crystal; symmetry; method; result
Y3Cu4Ag2; C2/m; DFT-r2SCAN; "interband imaginary permittivity ε″ at 3 eV 8.1; interband imaginary permittivity ε″ at 5 eV 3.5"
tetragonal LuB₄ (lutetium tetraboride); P4/mbm; DFT-r2SCAN; "interband imaginary permittivity ε″ at 3 eV 8.3; interband imaginary permittivity ε″ at 5 eV 9.0"
orthorhombic SrCa₂Ag₄; Immm; DFT-r2SCAN; "interband imaginary permittivity ε″ at 3 eV 3.2; interband imaginary permittivity ε″ at 5 eV 3.3"
tetragonal FePd₂Pt; P4/mmm; DFT-r2SCAN; "interband imaginary permittivity ε″ at 0.5 eV 47; interband imaginary permittivity ε″ at 0.75 eV 45; interband imaginary permittivity ε″ at 1 eV 42; interband imaginary permittivity ε″ at 1.25 eV 43; interband imaginary permittivity ε″ at 1.5 eV 39; interband imaginary permittivity ε″ at 2 eV 33"
monoclinic Ca₂ScHfAs₄; P2/m; DFT-r2SCAN; "interband imaginary permittivity ε″ at 0.5 eV 13; interband imaginary permittivity ε″ at 0.75 eV 16; interband imaginary permittivity ε″ at 1 eV 8.9; interband imaginary permittivity ε″ at 1.25 eV 10; interband imaginary permittivity ε″ at 1.5 eV 12; interband imaginary permittivity ε″ at 2 eV 10"
tetragonal Ni₉Zn₂Ge; P4/mmm; DFT-r2SCAN; "interband imaginary permittivity ε″ at 0.5 eV 68; interband imaginary permittivity ε″ at 0.75 eV 77; interband imaginary permittivity ε″ at 1 eV 69; interband imaginary permittivity ε″ at 1.25 eV 48; interband imaginary permittivity ε″ at 1.5 eV 35; interband imaginary permittivity ε″ at 2 eV 22"
trigonal Ni₂In₃; P3̄m1; DFT-r2SCAN; "interband imaginary permittivity ε″ at 3 eV 13; interband imaginary permittivity ε″ at 5 eV 8.5"
AuCu3-type YSn3; Pm-3m; DFT-r2SCAN; "interband imaginary permittivity ε″ at 3 eV 13; interband imaginary permittivity ε″ at 5 eV 7.3"
MgPd4PtAs; P4/mmm; DFT-r2SCAN; "interband imaginary permittivity ε″ at 0.5 eV 23; interband imaginary permittivity ε″ at 0.75 eV 48; interband imaginary permittivity ε″ at 1 eV 33; interband imaginary permittivity ε″ at 1.25 eV 42; interband imaginary permittivity ε″ at 1.5 eV 36; interband imaginary permittivity ε″ at 2 eV 23"
cubic Sc₂FeCu; Fm3̄m; DFT-r2SCAN; "interband imaginary permittivity ε″ at 3 eV 10; interband imaginary permittivity ε″ at 5 eV 6.2"
monoclinic LaPdAl₁₁; C2/m; DFT-r2SCAN; "interband imaginary permittivity ε″ at 0.5 eV 159; interband imaginary permittivity ε″ at 0.75 eV 111; interband imaginary permittivity ε″ at 1 eV 82; interband imaginary permittivity ε″ at 1.25 eV 61; interband imaginary permittivity ε″ at 1.5 eV 44; interband imaginary permittivity ε″ at 2 eV 27"
trigonal SrMgRh₂Ga₂; P3̄m1; DFT-r2SCAN; "interband imaginary permittivity ε″ at 0.5 eV 53; interband imaginary permittivity ε″ at 0.75 eV 43; interband imaginary permittivity ε″ at 1 eV 31; interband imaginary permittivity ε″ at 1.25 eV 28; interband imaginary permittivity ε″ at 1.5 eV 18; interband imaginary permittivity ε″ at 2 eV 15"
tetragonal V₂FeRh; P4/mmm; DFT-r2SCAN; "interband imaginary permittivity ε″ at 3 eV 20; interband imaginary permittivity ε″ at 5 eV 10"
Re4Al11; P-1; DFT-r2SCAN; "interband imaginary permittivity ε″ at 0.5 eV 6.9; interband imaginary permittivity ε″ at 0.75 eV 5.1; interband imaginary permittivity ε″ at 1 eV 5.1; interband imaginary permittivity ε″ at 1.25 eV 5.3; interband imaginary permittivity ε″ at 1.5 eV 5.7; interband imaginary permittivity ε″ at 2 eV 11"
Sc2RhGa; P4/mmm; DFT-r2SCAN; "interband imaginary permittivity ε″ at 0.5 eV 19; interband imaginary permittivity ε″ at 0.75 eV 16; interband imaginary permittivity ε″ at 1 eV 23; interband imaginary permittivity ε″ at 1.25 eV 39; interband imaginary permittivity ε″ at 1.5 eV 25; interband imaginary permittivity ε″ at 2 eV 17"
tetragonal Ba₂Au₄ZnIn₃; P4̄m2; DFT-r2SCAN; "interband imaginary permittivity ε″ at 0.5 eV 50; interband imaginary permittivity ε″ at 0.75 eV 33; interband imaginary permittivity ε″ at 1 eV 34; interband imaginary permittivity ε″ at 1.25 eV 27; interband imaginary permittivity ε″ at 1.5 eV 29; interband imaginary permittivity ε″ at 2 eV 17"
LaPt2Al9; I41/amd; DFT-r2SCAN; "interband imaginary permittivity ε″ at 0.5 eV 96; interband imaginary permittivity ε″ at 0.75 eV 77; interband imaginary permittivity ε″ at 1 eV 63; interband imaginary permittivity ε″ at 1.25 eV 48; interband imaginary permittivity ε″ at 1.5 eV 37; interband imaginary permittivity ε″ at 2 eV 27"
orthorhombic Ca₂Au₃Sb; Fmmm; DFT-r2SCAN; "interband imaginary permittivity ε″ at 3 eV 9.1; interband imaginary permittivity ε″ at 5 eV 6.3"
MgRh2Ga; P4/mmm; DFT-r2SCAN; "interband imaginary permittivity ε″ at 3 eV 10; interband imaginary permittivity ε″ at 5 eV 4.7"
monoclinic Y₂Zn₃Ga₂; C2/m; DFT-r2SCAN; "interband imaginary permittivity ε″ at 0.5 eV 51; interband imaginary permittivity ε″ at 0.75 eV 33; interband imaginary permittivity ε″ at 1 eV 26; interband imaginary permittivity ε″ at 1.25 eV 24; interband imaginary permittivity ε″ at 1.5 eV 24; interband imaginary permittivity ε″ at 2 eV 20"
tetragonal La₂PtAu₃Zn₄; P4̄m2; DFT-r2SCAN; "interband imaginary permittivity ε″ at 3 eV 6.0; interband imaginary permittivity ε″ at 5 eV 6.6"
orthorhombic ScCu₃Si₂; Immm; DFT-r2SCAN; "interband imaginary permittivity ε″ at 3 eV 16; interband imaginary permittivity ε″ at 5 eV 9.2"
trigonal HfCrAs₂; P3̄m1; DFT-r2SCAN; "interband imaginary permittivity ε″ at 3 eV 12; interband imaginary permittivity ε″ at 5 eV 9.4"
rhombohedral SrCa₂Pd₆Pt₃; R3̄m; DFT-r2SCAN; "interband imaginary permittivity ε″ at 0.5 eV 62; interband imaginary permittivity ε″ at 0.75 eV 55; interband imaginary permittivity ε″ at 1 eV 50; interband imaginary permittivity ε″ at 1.25 eV 36; interband imaginary permittivity ε″ at 1.5 eV 25; interband imaginary permittivity ε″ at 2 eV 20"
hexagonal CaHgGe; P6₃mc; DFT-r2SCAN; "interband imaginary permittivity ε″ at 0.5 eV 3.1; interband imaginary permittivity ε″ at 0.75 eV 9.4; interband imaginary permittivity ε″ at 1 eV 11; interband imaginary permittivity ε″ at 1.25 eV 16; interband imaginary permittivity ε″ at 1.5 eV 21; interband imaginary permittivity ε″ at 2 eV 33"
Heusler Fe₂MnGe; -; DFT-r2SCAN; "interband imaginary permittivity ε″ at 0.5 eV 52; interband imaginary permittivity ε″ at 0.75 eV 42; interband imaginary permittivity ε″ at 1 eV 39; interband imaginary permittivity ε″ at 1.25 eV 36; interband imaginary permittivity ε″ at 1.5 eV 29; interband imaginary permittivity ε″ at 2 eV 24"
trigonal Y₃Bi₂Sb; P3̄m1; r²SCAN+rVV10; "interband imaginary permittivity ε″ at 3 eV 12; interband imaginary permittivity ε″ at 5 eV 8.5"
tetragonal LaMg₂Ge₂; I4/mmm; DFT-r2SCAN; "interband imaginary permittivity ε″ at 3 eV 14; interband imaginary permittivity ε″ at 5 eV 8.8"
monoclinic NaAg₂PtBr₈; P2/m; r²SCAN+rVV10; "interband imaginary permittivity ε″ at 3 eV 2.7; interband imaginary permittivity ε″ at 5 eV 2.9"
rhombohedral YAu₄Ga₂Al; R3̄m; DFT-r2SCAN; "interband imaginary permittivity ε″ at 0.5 eV 87; interband imaginary permittivity ε″ at 0.75 eV 82; interband imaginary permittivity ε″ at 1 eV 46; interband imaginary permittivity ε″ at 1.25 eV 31; interband imaginary permittivity ε″ at 1.5 eV 22; interband imaginary permittivity ε″ at 2 eV 18"
rhombohedral Ti₄SnC₂; R3̄m; DFT-r2SCAN; "interband imaginary permittivity ε″ at 3 eV 17; interband imaginary permittivity ε″ at 5 eV 8.8"
monoclinic Sc₆SnGe₂Se₃; C2/m; DFT-r2SCAN; "interband imaginary permittivity ε″ at 3 eV 10; interband imaginary permittivity ε″ at 5 eV 7.9"